Calculated properties

At the optB88-vdW//r²SCAN+rVV10 level, Mo(CO)6 adsorbed on a full inhibitor layer of 1,3-dimethylimidazol-2-ylidene (bound by IMe → C5H7N2* + ½ H2; 3.4 per nm²) on pristine TiN(100) (1.78 nm² of surface per supercell) (remark: not checked against measurements; its electronic state is in doubt; the adsorbed precursor is ionized, so this holds only at about one per cell) shows a molecular ΔE_ads (negative for binding) of -1.01 eV.
According to rev-vdW-DF2//r²SCAN+rVV10, dichlorodimethylsilane adsorbed on amorphous HfO2 with 6.7 OH per 100 Å² of surface (1.19 nm² of surface per supercell) (remark: not checked against measurements; includes a rearrangement of the surface; one patch of a glass that a learned potential made; the adsorbed molecule has a nearly broken bond) has a molecular ΔE_ads (negative for binding) of -0.64 eV.
According to optB88-vdW//r²SCAN+rVV10, H2 adsorbed on a full inhibitor layer of N,N-dimethylaniline (bound by PhNMe2 → C8H10N* + ½ H2; 2.0 per nm²) on W (110), bare (1.48 nm² of surface per supercell) (remark: r2SCAN+rVV10 missed its lab check on layers' densities and losses) has a molecular ΔE_ads (negative for binding) of -0.09 eV.
According to HSE06-D3(BJ)//r²SCAN+rVV10, HfCl4 adsorbed on a full inhibitor layer of (dimethylamino)dimethyl(octyl)silane (bound by SiMe2(nOct)(NMe2) + H* → SiC10H23* + C2H7N; 2.8 per nm²) on amorphous SiO2 with 4.1 OH per nm² (1.45 nm² cell) (remark: not checked against measurements; one patch of a glass that a learned potential made; the slab has a lower form) has a molecular ΔE_ads (negative for binding) of -0.78 eV.
At the r²SCAN+rVV10 level, bis(cyclopentadienyl)cobalt adsorbed on a full inhibitor layer of butanethiol (bound by BuSH → C4H9S* + ½ H2; 5.7 per nm²) on Ru (0001), bare (1.57 nm² of surface per supercell) (remark: not checked against measurements) shows a molecular ΔE_ads (negative for binding) of -0.53 eV.